Simulation summary

Formula, Symmetry, Case, Method, Mean nearest-neighbour (NN) spacing [Å], Average Ti-site bond length (6 nearest neighbors) [Å]
La2Ti2O7, Fd-3m, same cell size and shape as La2Hf2O7, r2SCAN, 2.123, 2.046